1. amorphous Si3N4, surface groups: 4.3 NH2/nm² + 4.3 NH/nm², HfCl4 adsorbed on a full inhibitor layer of trichloro(propyl)silane (bound by Si(nPr)Cl3 + H* → SiC3H7Cl2* + HCl; 2.6 per nm²), less one molecule per cell,, simulation cell cross-section 1.16 nm²: r2SCAN+rVV10 (remark: one patch of a glass that a learned potential made; the slab has a lower form) d_min(Hf_molecule–Cl_inhibitor) 2.90 angstrom, height of the precursor's Hf relative to the undisturbed layer's topmost non-H atom 0.8 angstrom, net Bader charge of the adsorbed molecule -0.03 e
2. dissociation of adsorbed Al(CH3)ClI into Al(CH3)I* and Cl* on Al-terminated Al3Ti(110): harmonic transition-state theory on rev-vdW-DF2 (remark: this method missed its lab check on barriers) log10(k_1/s⁻¹), forward step, T = 200 °C 10.6, log10(k_1/s⁻¹), forward step, T = 300 °C 11.0, log10(k_1/s⁻¹), forward step, T = 400 °C 11.3, log10 of the reverse rate constant in s⁻¹ at 300 °C, per site at unit coverages 12.4, log10 of the reactive sticking coefficient at 300 °C 0.0
3. α-quartz SiO2 (space group P3221), interstitial C, in its lowest form at each charge: HSE06 (remark: not checked against measurements) lowest principal elastic dipole moment at charge -2 and E_F = E_v (positive sign: defect expands the lattice) -9.0 eV, elastic dipole tensor, middle principal component, q = -2, E_F at VBM, positive if the defect expands the lattice 3.6 eV, most positive principal value of the elastic dipole tensor for charge state -2, Fermi level pinned at the VBM (positive for an expansive defect) 6.3 eV
4. cubic Sc2O3, W dopant on a Sc site (WSc), lattice site of multiplicity 8 and Wyckoff letter a, bonded to 6 O, bond lengths averaging 2.12 Å: DD-RSH-CAM d_min(W–O), q = 0 2.14 angstrom, distance of the W atom from the lattice site, charge 0 0.00 angstrom, d_min(W–O), q = -1 2.13 angstrom, distance of the W atom from the lattice site, charge -1 0.20 angstrom
5. interstitial H in amorphous InGaZnO4 (cooled at 270 K/ps), 168-atom sample no. 2, Fermi level at the conduction band minimum, against ½H2: DD-PBE0 (remark: a learned potential made the glass; not checked against measurements) E_form (q = +1, most stable site) -0.72 eV, E_form at the most stable site (q = -1, hydride only for q = -1) 0.11 eV
6. diamond cubic Si, Zn–Pt complex (ZnSi–PtSi), net spin moment: 0 μB for charge 0, 1 μB for charge -1: r²SCAN (remark: such values missed their lab check) reorganisation energy λ for q = 0, starting at the q = -1 equilibrium geometry 0.11 eV, HR factor, q = 0, starting at the q = -1 geometry 9.6, ħΩ (charge 0, 0/-1 configuration coordinate) 12 meV, reorganisation energy λ for q = -1, starting at the q = 0 equilibrium geometry 0.07 eV, HR factor, q = -1, starting at the q = 0 geometry 7.1, ħΩ (charge -1, 0/-1 configuration coordinate) 11 meV
7. pristine NiAl (110) facet, surface Al atom (bonded to 6 Ni and 2 Al, and to N of the adsorbate; 0.4 Å above the adsorbate-free surface's top heavy atom) beside intact adsorbed Sn(NMe2)4, θ = 1.08 nm⁻²: PBEsol ΔSCF on r2SCAN+rVV10 geometries (remark: its lab check passed, but had no case like this; partly dissociated, with a bond stretched by over 18%) Al 2p3/2 binding energy shift relative to the substrate peak 0.24 eV
8. a-Al2O3 with an OH site density of 7.2 sites/nm², reaction O-H* + MoCl5 → O-MoCl4* + HCl at a full inhibitor layer of hexanethiol (bound by HexSH + OH* → C6H13S* + H2O; 4.5 per nm²), simulation cell cross-section 1.11 nm²: HSE06-D3(BJ)//r2SCAN+rVV10 (remark: not checked against measurements; from a constrained structure, not a true saddle; its electronic state is in doubt; one patch of a glass that a learned potential made; the slab has a lower form) activation energy from the adsorbed state 2.14 eV
9. 4H-SiC (space group No. 186), F–C complex (FC–CSi), 4H polytype, charge +3, on the Si site with 4 C at 1.88 to 1.89 Å and the C site with 4 Si at 1.88 to 1.90 Å, atom: F with 3 Si at 1.93 to 2.30 Å, part of the defect: r2SCAN ΔSCF (remark: such values missed their lab check, which had only other elements) F 1s core-level binding energy shift relative to substitutional F on the C site in charge state +1 0.88 eV, initial-state contribution to the F 1s core-level shift relative to substitutional F on the C site in charge state +1 1.19 eV, final-state contribution to the F 1s core-level shift relative to F on the C site in charge state +1 -0.31 eV
10. dissociative electron attachment to gas-phase YCl3(NH3) producing YCl3⁻ and NH3: ωB97M-V//ωB97X-D3(BJ) (remark: not checked against measurements) thermochemical threshold at 0 K 0.02 eV
11. GaAs (F-43m) with C replacing 3.7% of the As atoms (8.1×10²⁰ cm⁻³), neutral dopants in a periodic supercell, undoped r2SCAN lattice parameters, without SOC: TASK on r2SCAN geometries (remark: not checked against measurements) hole Fermi energy measured down from the top of the valence band 0.248 eV, depth of the Fermi level below the CBM 1.485 eV
12. m-HfO2, Sn–F complex (SnHf–FO), charge -1, on the O site with 3 Hf at 2.04 to 2.14 Å, atom: F with 2 Hf at 2.05 to 2.19 Å, 1 Sn at 2.38 Å and 2 O at 2.41 to 2.64 Å, part of the defect: r2SCAN ΔSCF (remark: such values missed their lab check, which had only other elements) F 1s core-level binding energy shift relative to substitutional F on the O site in charge state +1 -1.17 eV, initial-state contribution to the F 1s core-level shift relative to substitutional F on the O site in charge state +1 -0.95 eV, final-state contribution to the F 1s core-level shift relative to F on the O site in charge state +1 -0.22 eV
13. gas-phase dissociative electron attachment e⁻ + La(iPrCp) → La⁻ + iPrCp: ωB97M-V//ωB97X-D3(BJ) (remark: not checked against measurements; a ground state's spin is unsure; spin-contaminated; an atom's spin-orbit lowering may be too small) thermochemical threshold at 0 K 3.81 eV
14. intermediate in the aqueous cleavage of the Si-Si bond of Si(SiH3)(OH)2-SiH3 (a cluster model of silicon) by water (helped by H3PO4), 3 further explicit waters, etchant at 1 mol/L, direct path with no adduct; at this point: with the bond broken and a new group on the center: ωB97M-V/SMD//B3LYP-D4 net atomic charge of the silicon centre from intrinsic atomic orbitals 1.53 e, q_IAO(leaving Si) -0.21 e
15. Mo(110) slab with a p(2×1) array of O adatoms in threefold-coordinated hollows (½ monolayer), C atom (in CO; bonded to O, and to 2 Mo of the surface) of reacted tricarbonyl(1,3-cyclohexadiene)ruthenium (split into C8H8O2Ru (on Mo and O) and CO (on Mo)), θ = 0.89 nm⁻²: PBEsol ΔSCF on r2SCAN+rVV10 geometries (remark: its lab check passed, but had no case like this; other products may be lower) binding energy E_b of the carbon 1s level with respect to the Fermi energy after calibration to one experimental line 285.40 eV
16. CH3C(O)OOH + GeH(OH)(GeH3)2 → CH3COOH + GeH(OH)(GeH3)(OGeH3) (in water), 1 M in pure H2O, no dissociation, no explicit solvent waters: DLPNO-CCSD(T)/CBS//B3LYP-D4 plus ωB97M-V/SMD solvation (remark: checked against only a few measurements) Gibbs free energy change for the reaction at 25 °C -374.3 kJ mol⁻¹
17. Mg adatom on free-standing h-BN monolayer with one 90°-rotated bond (Stone-Wales defect), binding site reached from above, in-plane periodic sheet, 72 atoms per cell excluding the adatom: HSE06+rVV10 on r2SCAN+rVV10 geometries (remark: the atom heals the defect) energy of the highest occupied state referenced to the atom-side vacuum level -4.99 eV, E_LUMO − E_vac (atom side) -1.70 eV
18. CH2N(ads) → CH2(ads) + N(ads) on C54-TiSi2(131) (Si/Ti termination, a < b < c): harmonic transition-state theory on optB88-vdW//rev-vdW-DF2 (remark: the same calculation in rev-vdW-DF2 missed its lab check on barriers) log10(k_1/s⁻¹), forward step, T = 200 °C -1.2, log10(k_1/s⁻¹), forward step, T = 300 °C 1.3, log10(k_1/s⁻¹), forward step, T = 400 °C 3.0, log10 of the reverse rate constant in s⁻¹ at 300 °C, per site at unit coverages -4.5
19. amorphous In-Ga oxide (In:Ga = 1:5), H atom (neighbours Ga at 2.18 Å (which has 4 O); nearest O at 2.31 and 2.44 Å) with the most spin in its sphere at interstitial H (charge 0; as H on metal; nearest metals Ga at 2.2 Å, In at 2.8 Å, Ga at 2.8 Å, Ga at 3.0 Å and Ga at 3.1 Å): r²SCAN (remark: a learned potential made the glass; the structure isn't a minimum in HSE06; this form is never the stable one in HSE06) l = 0 component of the spin population in the atom's PAW augmentation sphere 0.337 electrons
20. gas-phase reaction IrH(CO)4 → IrH(CO)3 + CO: a collision-limit estimate on PBE0-D3(BJ) with Lindemann falloff (remark: not checked against measurements) lg(k_upper / s⁻¹) at 300 °C, 100 Pa of N2 4.6
21. ionizing electron–RhBr(CO)3 collision producing RhBr(CO)2 + CO⁺ + 2e in the gas phase: ωB97M-V//ωB97X-D3(BJ) (remark: not checked against measurements) thermochemical threshold at 0 K 15.55 eV
22. H interstitial in amorphous In-Ga-Zn-O (In:Ga:Zn = 2:3:1), -1 charge state, H–Zn bond length 1.56 Å, shortest H···O distance 2.58 Å: r²SCAN (remark: a learned potential made the glass; this method's wavenumbers just missed their lab check) frequency of the highest harmonic H mode 1723 cm^-1, Bader charge of H -0.41 e
23. elementary step CH3N(CH)CHCN(CH3)CH3* + O* → CH3N(CH)CHCN(CH2)CH3* + OH* on Co(0001): rev-vdW-DF2 d_TS(C-H), breaking bond 1.45 angstrom, transition-state H–O distance for the bond being formed 1.21 angstrom, absolute value of the transition-state imaginary frequency, frozen slab 1321 cm^-1, transition-state net Bader charge of the adsorbate -1.71 e, ΔE_ZPE‡ for the forward reaction -0.16 eV
24. amorphous In-Ga-Zn-O (In:Ga:Zn = 4:1:1), O atom (bonded to 2 In, 1 Ga and 1 Zn; 3.92 Å from the defect) at interstitial H (charge +1; as a hydroxyl; nearest metals Zn at 2.4 Å, In at 2.5 Å, In at 2.6 Å, In at 2.7 Å and In at 2.7 Å): r²SCAN (remark: not checked against measurements; a learned potential made the glass; without the cell's charged background, about 0.2 eV higher per unit of positive charge; with the core hole its sign may differ) initial-state ΔBE(O 1s) vs. the O mean in the defect-free film 0.73 eV, initial-state contribution to the O 1s binding energy shift, referenced to the same atom with no defect present 0.46 eV
25. hydroxylated m-ZrO2(-111) (4.5 μ-OH per nm²), band of the bend of OH bonded to two Zr (the higher in wavenumber of 2 such; 2 modes per cell) at the reacting site after the step O-H* + HfCl4 → O-HfCl3* + HCl, supercell cross-section 1.3 nm²: PBEsol (remark: not checked against measurements; the product may have lower forms; rough, from few k-points) sum of the two in-plane components of the infrared intensity per cell 150 km/mol
26. fragmentation of adsorbed CH3OH into CH3 and OH adspecies on Al-terminated Al3Ta(110): r2SCAN+rVV10//rev-vdW-DF2 (remark: not checked against measurements) energy change of the surface reaction, each species adsorbed on its own -1.58 eV
27. free pair of neutral magnesium and nickel atoms, collision: head-on, energy: CM frame, electronic state: lowest found: scalar-relativistic ωB97M-V (remark: not checked against measurements) internuclear separation at closest approach for E = 1000 eV 0.4344 angstrom, internuclear separation at closest approach for E = 3000 eV 0.2875 angstrom
28. TiN(100) (clean surface), reaction Ru(EtCp)(dmpd) → C14H19Ru* + H* (by C-H scission, on the surface's metal atoms; Ru(EtCp)(dmpd) = (2,4-dimethylpentadienyl)(ethylcyclopentadienyl)ruthenium), simulation cell cross-section 1.16 nm²: r2SCAN+rVV10 (remark: not checked against measurements) reaction energy to the adsorbed products, relative to the separated reactants -0.71 eV
29. cubic Y3Ni6Al2 (space group No. 229), after r2SCAN structural relaxation: LAK + Boltzmann transport with a constant mean free path (remark: the same calculation in r2SCAN missed its lab check; the mean Hall coefficient's sign depends on the scattering that is assumed) ordinary R_H at 295 K (low-field limit, negative if electron-like) 7.17 ×10⁻¹⁰ m³/C
30. gas-phase dissociative electron attachment e⁻ + InH(NMe2)2 → InH(NMe2)⁻ + NMe2: ωB97M-V//ωB97X-D3(BJ) (remark: not checked against measurements) thermochemical threshold at 0 K 0.83 eV
31. Sr-doped polar orthorhombic HfO2 (Pca2₁) with Sr on 6.25% of cation sites and charge-compensating vacancies on 3.12% of O sites, (001) growth plane, +2% biaxial strain, disorder represented by a single quasi-random Hf30Sr2O62 supercell: r2SCAN+rVV10 (remark: not checked against measurements) a-axis lattice constant 5.363 angstrom, cell length b 5.122 angstrom, cell length c 5.036 angstrom
32. Al-doped 180° (010) domain wall (Al on the Hf site) in the polar orthorhombic Pca2_1 phase of HfO2, with the tetragonal pattern reversed and the polar layers in register, which is locally Pbca, at -2% biaxial strain across the polar axis, charge -1, defect at (0, 0, 0) of the non-polar parent's cell, one defect per 52 Å² of wall: PBEsol on r2SCAN+rVV10 geometries (remark: not checked against measurements; uncorrected for its images' field, which can attract the wall) defect-to-DW binding energy (positive means attraction) 0.018 eV, absolute difference in defect energy between the two domains 0.000 eV